Calculated properties

When Ga2AlInN2As2 in Pm is calculated with optB88-vdW (remark: doubtful: it includes the strain energy of another functional's geometry), the alloy formation enthalpy from the Pmn21 parent compounds GaAlNAs and GaInNAs is 8.528 meV atom⁻¹.